Calculated properties

crystal & space group & case & method & remark & result \\
\hline
sodium hydrogen sulfide & R3m & - & PBEsol & - & computed widest gap near the Fermi level 3.126 eV; computed gap between filled and empty levels 3.126 eV \\
Zr2PtS6 & P-3m1 & neutral Pt vacancy, 36-atom cell & HSE06+D3(BJ) & - & computed widest gap near the Fermi level 0.969 eV; computed gap between filled and empty levels 0.969 eV \\
K2FeCuC6N6 & P-1 & neutral K vacancy, 32-atom cell & LDA & - & net spin moment of the cell 1 μB; largest spin moment on one atom 0.429 μB \\
C$_2$Nb$_2$Ta & R$\bar{3}$m & Sc replacing Nb, 1 in 14 & HISS & - & density of states within about 0.4 eV of the Fermi level 0.252 states/eV per atom \\
AgS$_2$Y(001) & P$\bar{4}$2$_1$m & 4.1 Å film & HSE06 & - & electron affinity 3.14 eV \\
BaYIn2 & P4/mmm & Ca substituting for Ba, 1 in 8 & r²SCAN+SOC & - & density of states within about 0.4 eV of the Fermi level 0.604 states/eV per atom \\
Ca2RhN2 & I4/mmm & neutral Ca-on-Rh antisite, 25-atom cell, from the pure elements & PET-MAD-S 1.6 (machine-learned potential) & - & formation energy -0.07 eV \\
BiCa$_2$S & R$\bar{3}$m & P replacing S, 1 in 7 & r²SCAN+D3(BJ)-ATM & doubtful: it includes the strain energy of another functional's geometry & substitution energy 1.67 eV \\
FLi$_3$Te & Pm$\bar{3}$m & - & PET-MAD-S 1.6 (machine-learned potential) & - & bulk modulus 41 GPa \\
Rb2MnHgCl6 & R-3 & neutral Rb vacancy, 30-atom cell & r2SCAN & not the ground state & net spin moment of the cell 14 μB; largest spin moment on one atom 4.389 μB \\
IrLa$_2$Lu$_4$Te$_2$ & Amm2 & - & r2SCAN & - & volume 27.6 Å³/atom \\
epsilon-FeSi-type nickel monosilicide & - & Ti replacing Ni, 1 in 16 & PET-OMat-S (machine-learned potential) & - & substitution energy -0.43 eV \\